| Formula | Space group | Method | Remark | Result |
|---|---|---|---|---|
| CrNb₂Se₆ (chromium niobium selenide) | P1̄ | r2SCAN+rVV10 | - | elastic tensor component C44 26.7 GPa; elastic tensor component C55 32.3 GPa; elastic tensor component C66 17.5 GPa; elastic tensor component C14 2.7 GPa; elastic tensor component C15 0.6 GPa; elastic tensor component C16 0.4 GPa |
| La₈P₄S₃ | C2/m | r2SCAN+rVV10 | - | elastic tensor component C44 29.3 GPa; elastic tensor component C55 29.4 GPa; elastic tensor component C66 28.8 GPa; elastic tensor component C15 0.6 GPa; elastic tensor component C25 0.7 GPa; elastic tensor component C35 0.6 GPa |
| TbMo6Se8 | R-3 | r²SCAN | - | elastic tensor component C11 111 GPa; elastic tensor component C12 48.3 GPa; elastic tensor component C13 56.8 GPa; elastic tensor component C33 209 GPa; elastic tensor component C44 46.4 GPa; elastic tensor component C14 11.4 GPa |
| Sr₃BiGaO₆ (strontium bismuth gallium oxide) | P2₁/c | r²SCAN | - | elastic tensor component C11 179 GPa; elastic tensor component C12 47.4 GPa; elastic tensor component C13 49.1 GPa; elastic tensor component C22 118 GPa; elastic tensor component C23 48.4 GPa; elastic tensor component C33 175 GPa |
| Sc3CoBi | P21/m | r²SCAN | - | elastic tensor component C11 103 GPa; elastic tensor component C12 58.9 GPa; elastic tensor component C13 41.8 GPa; elastic tensor component C22 83.8 GPa; elastic tensor component C23 45.4 GPa; elastic tensor component C33 106 GPa |
| SrSi7P10 | P1 | r²SCAN | - | elastic tensor component C11 138 GPa; elastic tensor component C12 30.0 GPa; elastic tensor component C13 21.8 GPa; elastic tensor component C22 108 GPa; elastic tensor component C23 35.1 GPa; elastic tensor component C33 111 GPa |
| AlV₃O₆ (aluminum vanadium oxide) | C2 | r2SCAN+U | - | elastic tensor component C44 74.0 GPa; elastic tensor component C55 74.7 GPa; elastic tensor component C66 73.5 GPa; elastic tensor component C15 -7.9 GPa; elastic tensor component C25 3.2 GPa; elastic tensor component C35 1.2 GPa |
| Pt₃Ge (platinum germanide) | C2/m | r²SCAN | - | elastic tensor component C46 8.8 GPa |
| Ca-Mg-Al compound CaMg₆Al | Amm2 | r²SCAN | elastically unstable | elastic tensor component C44 -9.1 GPa; elastic tensor component C55 18.8 GPa; elastic tensor component C66 14.3 GPa |
| Cs₄Cu₃F₁₀ (cesium copper fluoride) | C2 | r²SCAN | - | elastic tensor component C44 13.2 GPa; elastic tensor component C55 18.1 GPa; elastic tensor component C66 12.1 GPa; elastic tensor component C15 0.6 GPa; elastic tensor component C25 2.5 GPa; elastic tensor component C35 7.5 GPa |
| La₆P₃Se₂S | C2/m | r2SCAN+rVV10 | - | elastic tensor component C46 -11.0 GPa |
| La-In compound La₉In₄ | I4/m | r²SCAN | - | elastic tensor component C16 -2.1 GPa |
| BaSiF₆ | R3̄m | r²SCAN | - | elastic tensor component C11 110 GPa; elastic tensor component C12 42.6 GPa; elastic tensor component C13 30.5 GPa; elastic tensor component C33 137 GPa; elastic tensor component C44 18.7 GPa; elastic tensor component C14 2.6 GPa |
| Ca-Ni-Zn compound Ca₄NiZn₃ | Pmm2 | r²SCAN | - | elastic tensor component C11 46.5 GPa; elastic tensor component C12 26.9 GPa; elastic tensor component C13 30.3 GPa; elastic tensor component C22 64.2 GPa; elastic tensor component C23 29.2 GPa; elastic tensor component C33 48.3 GPa |
| Sc₄Hf₃TaN₈ (scandium hafnium tantalum nitride) | R3̄m | r²SCAN | - | elastic tensor component C11 498 GPa; elastic tensor component C12 122 GPa; elastic tensor component C13 137 GPa; elastic tensor component C33 480 GPa; elastic tensor component C44 193 GPa; elastic tensor component C14 -16.9 GPa |
| SbTe₂Se₆ | C2/m | r2SCAN+rVV10 | - | elastic tensor component C11 40.9 GPa; elastic tensor component C12 22.8 GPa; elastic tensor component C13 27.0 GPa; elastic tensor component C22 82.7 GPa; elastic tensor component C23 20.8 GPa; elastic tensor component C33 50.0 GPa |
| ScAsTe | Pnma | r²SCAN | - | elastic tensor component C11 136 GPa; elastic tensor component C12 59.5 GPa; elastic tensor component C13 39.0 GPa; elastic tensor component C22 134 GPa; elastic tensor component C23 39.9 GPa; elastic tensor component C33 120 GPa |
| PdB₂S₄O₁₆ | P1̄ | r2SCAN+rVV10 | - | elastic tensor component C44 54.8 GPa; elastic tensor component C55 18.3 GPa; elastic tensor component C66 8.1 GPa; elastic tensor component C14 -4.0 GPa; elastic tensor component C15 -3.6 GPa; elastic tensor component C16 -2.8 GPa |
| MoTe₂ (molybdenum telluride) | C2/m | r2SCAN+rVV10 | - | elastic tensor component C11 27.6 GPa; elastic tensor component C12 22.7 GPa; elastic tensor component C13 23.3 GPa; elastic tensor component C22 104 GPa; elastic tensor component C23 42.8 GPa; elastic tensor component C33 136 GPa |
| CaYCuSi₃ (calcium yttrium copper silicide) | Fmmm | r²SCAN | - | elastic tensor component C44 56.9 GPa; elastic tensor component C55 77.1 GPa; elastic tensor component C66 58.0 GPa |
| Sr-Ag-Zn-Sn compound SrAg₂ZnSn | Imm2 | r²SCAN | - | elastic tensor component C11 90.1 GPa; elastic tensor component C12 25.4 GPa; elastic tensor component C13 54.6 GPa; elastic tensor component C22 95.9 GPa; elastic tensor component C23 51.8 GPa; elastic tensor component C33 82.5 GPa |
| Y₅GeBi₄ | I4/m | r2SCAN+rVV10 | - | elastic tensor component C11 131 GPa; elastic tensor component C12 36.2 GPa; elastic tensor component C13 19.3 GPa; elastic tensor component C33 147 GPa; elastic tensor component C44 18.9 GPa; elastic tensor component C66 35.4 GPa |
| Mg-Ni-Cu compound Mg₄NiCu | P4/mcc | r²SCAN | - | elastic tensor component C11 91.4 GPa; elastic tensor component C12 61.7 GPa; elastic tensor component C13 37.7 GPa; elastic tensor component C33 111 GPa; elastic tensor component C44 33.8 GPa; elastic tensor component C66 43.3 GPa |
| PdS₂O₆F₂ | P3̄ | r2SCAN+rVV10 | - | elastic tensor component C11 51.8 GPa; elastic tensor component C12 10.4 GPa; elastic tensor component C13 14.7 GPa; elastic tensor component C33 31.9 GPa; elastic tensor component C44 16.1 GPa; elastic tensor component C14 -8.1 GPa |
| Rb₆Te₂O₉ | C2/c | r²SCAN | - | elastic tensor component C44 17.3 GPa; elastic tensor component C55 18.0 GPa; elastic tensor component C66 5.7 GPa; elastic tensor component C15 2.0 GPa; elastic tensor component C25 0.8 GPa; elastic tensor component C35 1.1 GPa |
| KAgCr₂O₇ (potassium silver chromium oxide) | Pnma | r²SCAN | elastically unstable | elastic tensor component C44 -8.7 GPa; elastic tensor component C55 11.3 GPa; elastic tensor component C66 17.3 GPa |
| SrMg6In6 | Immm | r²SCAN | - | elastic tensor component C11 67.5 GPa; elastic tensor component C12 21.8 GPa; elastic tensor component C13 29.8 GPa; elastic tensor component C22 104 GPa; elastic tensor component C23 21.9 GPa; elastic tensor component C33 66.8 GPa |
| Bi₆Ti₃TeO₁₈ | P1 | r²SCAN | - | elastic tensor component C45 1.5 GPa; elastic tensor component C46 3.6 GPa; elastic tensor component C56 3.5 GPa |
| C₂₂H₂₂CoN₄O₆ | P1̄ | r2SCAN+rVV10 | - | elastic tensor component C11 23.5 GPa; elastic tensor component C12 10.2 GPa; elastic tensor component C13 16.8 GPa; elastic tensor component C22 24.5 GPa; elastic tensor component C23 13.1 GPa; elastic tensor component C33 43.2 GPa |
| Ca₈SbAs₅ | I4̄ | r2SCAN+rVV10 | - | elastic tensor component C11 91.6 GPa; elastic tensor component C12 27.1 GPa; elastic tensor component C13 23.9 GPa; elastic tensor component C33 104 GPa; elastic tensor component C44 21.1 GPa; elastic tensor component C66 13.8 GPa |
| LaTm₃S₆ (lanthanum thulium sulfide) | P2₁/m | r²SCAN | - | elastic tensor component C46 -1.7 GPa |
| C₂₆H₃₀Cl₂F₂N₄O₂Pd | P1̄ | r2SCAN+rVV10 | - | elastic tensor component C11 14.8 GPa; elastic tensor component C12 7.6 GPa; elastic tensor component C13 8.3 GPa; elastic tensor component C22 29.8 GPa; elastic tensor component C23 9.2 GPa; elastic tensor component C33 32.9 GPa |